First-principles data

interstitial Sn in amorphous Ti47N33O20, initially placed in the largest voids and relaxed, averaged over sites by r2SCAN (remark: a learned potential made the glass) → QB(Sn) at the TS of the lowest-Ea hop -0.29 e, V_Bader(Sn) at the lowest-barrier saddle point 25.9 Å³, magnetic moment of Sn at the saddle point of the lowest-barrier hop 0 μ_B, distance from Sn to its nearest atom at the easiest hop's saddle 2.37 angstrom